First-principles data

Calculations on V2IrCoGe2 in Pm with r2SCAN yield an a-axis lattice constant of 6.925 Å, a b lattice parameter of 3.976 Å and a c-axis length of 13.24 Å.
Calculations on the (010) surface of Pt₃Ni₄ in Immm, #71 (8.9 Å slab) with BEEF-vdW yield an electron work function of 5.33 eV.
With r2SCAN, we obtain for La₃NiIr₂Zn₃ in P-62m, #189 an E_f of -0.59 eV/atom.
Calculations on Zr6MnSnPb in P-6 with r2SCAN yield a density of 7.864 g/cm3, a mean nearest-neighbour (NN) spacing of 2.839 Å, an a-axis lattice constant of 8.034 Å, a c-axis length of 3.507 Å, a mean interatomic distance between tin and its 11 nearest neighbouring atoms of 3.132 Å and a mean interatomic distance between lead and its 11 nearest neighbouring atoms of 3.170 Å.
Calculations on a neutral Si-on-S antisite (5-fold site) in Ca2SiS4 in Ama2 (28-atom cell) with rev-vdW-DF2 yield a total spin moment ms of the cell of 2 μ_B and a max. atomic spin moment ms of 0.425 μ_B.
With HSE06, we obtain for Ca₂MgNi₄Sb₃ in P-4m2, #115 an average DOS within approximately ±0.4 eV of the Fermi level of 0.372 states/eV per atom.
With HSE06, we obtain for scandium-site titanium (11-fold site) in Sc₆RuP₂ in P31m, #157 (1 out of 18) a substitution energy E_sub of 0.22 eV.
Calculations on Cd₉Al₂Zn₁₃O₂₄ in P31m, #157 (pair arrangement: intermediate) with LDA yield a max. atomic spin moment ms of 0.000 μ_B.
Calculations on the (10-10) surface of Hf₂Ni₄ZnAl in P-3m1, #164 (7.0 Å slab) with PBEsol yield an electron work function of 3.99 eV.
With r2SCAN, we obtain for Cs₂LiCrBr₆ in P-3m1, #164 a cell volume per atom of 31.9 Å^3/atom.
With r2SCAN, we obtain for Hf₆FeNi in I4/mmm, #139 a cell volume per atom of 18.7 Å^3/atom.
With HSE06, we obtain for Ba₂V₃O₉ in P2₁, #4 a theoretical electronic gap between occupied and empty levels of 2.884 eV and a max. atomic spin moment ms of 0.790 μ_B.
With PBEsol, we obtain for iron-site aluminum (next to 8 Fe and 4 Mn) in Mn₃Fe₃Pt₂Ni₂ in P4mm, #99 (Al doping level: 8.33%) an a-axis lattice constant of 2.714 Å, a c-axis length of 16.73 Å, an average distance from the impurity site to the 12 nearest atoms of 2.570 Å and a volume change per atom of 0.748 %.
With r2SCAN, we obtain for the (11-20) surface of IrRhNi₂Al₄ in R-3m, #166 (6.2 Å slab) an electron work function of 4.93 eV.
With vdW-DF2, we obtain for the (100) surface of Pd₈SbSe₂ in C2/m, #12 (20.9 Å slab) an electron work function of 4.90 eV.
With r2SCAN, we obtain for Ti₃Co₂IrRh₃Al₃ in Imm2, #44 an average DOS within approximately ±0.4 eV of the Fermi level of 0.456 states/eV per atom, a polycrystalline shear modulus in the Voigt-Reuss-Hill approximation of 99.78 GPa, a Hill-averaged Young's modulus of 259.1 GPa, an alloy formation enthalpy from the I-4m2 parent compounds TiIrRhAl and TiCoRhAl of 49.59 meV per atom, a Poisson's ratio (Voigt–Reuss–Hill average) of 0.299 and a longitudinal wave speed cL in a polycrystal of 6.330 km s⁻¹.
With AM05, we obtain for tin-site aluminum in Ag₂MnSnS₄ in I-42m, #121 (1 out of 4) an average DOS within approximately ±0.4 eV of the Fermi level of 0.224 states/eV per atom, a spin polarization P close to the Fermi level of 74.70 %, a total spin moment ms of the cell of 18.93 μ_B and a max. atomic spin moment ms of 4.101 μ_B.
With HSE12s, we obtain for gold-site silver (3-fold site) in Sr₂Au₆Ge₃ in P31m, #157 (1 out of 18) an average DOS within approximately ±0.4 eV of the Fermi level of 0.350 states/eV per atom.
With HSE06, we obtain for aluminum-site silicon in Ag₇Al in Fm-3m, #225 (1 out of 4) (remark: doubtful) a substitution energy E_sub of 1.08 eV.
With PBEsol+DMFT, we obtain for TiV₃S₈ in Immm, #71 a max. long-lived d moment (PM state) of 0.538 μ_B, a highest instantaneous on-site magnetic moment of the d electrons of 1.871 μ_B and a mass enhancement factor of 1.406.
Calculations on chromium-site cobalt in Tl₂Cr₂PbO₈ in R-3m, #166 (1 out of 4) with PBEsol+U yield a total spin moment ms of the cell of 1 μ_B and a max. atomic spin moment ms of 0.362 μ_B.
Calculations on the (100) surface of YMn2B2 in I4/mmm (6.9 Å film) with PBEsol yield a mean nearest-neighbour (NN) spacing of 2.113 Å, a slab thickness d between the centres of the outermost atoms of 5.358 Å and a smallest interatomic separation of 1.705 Å.
Calculations on the (100) surface of YFe₄Si₂ in P4₂/mnm, #136 (3.5 Å slab) with HISS yield a magnetization M of 1.60 μB per atom.
Calculations on nickel-site platinum (6-fold site) in Sr₂CaNi₇B₂ in C2/m, #12 (1 out of 21) with rev-vdW-DF2 yield an average DOS within approximately ±0.4 eV of the Fermi level of 0.375 states/eV per atom.